- α-N4Si3, (0001) biaxial strain, ε = -3.6%: PBEsol E(ε) − E(0) 40.88 meV/atom, half-trace of the in-plane stress tensor (compression negative) -17.56 GPa
- Ba2TiSnO6 in P4/mmm: WC (remark: doubtful: it includes the strain energy of another functional's geometry) E_form -2.7 eV/atom
- Mn2SeTe in P-6m2: PBE (remark: not the ground state) magnetization M 2.1 Bohr magnetons per atom
- CoRuSi4 in R-3m: PBE (remark: doubtful: it includes the strain energy of another functional's geometry) E_form -0.4 eV/atom